## protolysis reaction RuF5(g) + CH3CH(CH3)OH(g) → Ru(CH3CH(CH3)O)F4(g) + HF(g)
ωB97X-D3(BJ) results
newly formed Ru–O bond distance in product 1: 1.78 Å
Ru-O Mayer BO (bond formed, product 1): 1.21
Hirshfeld charge of Ru in the first product: 0.95 e
r(H–F) for the bond formed in the second product: 0.93 Å
Mayer's bond order for the new hydrogen-fluorine bond in the second-listed product: 0.97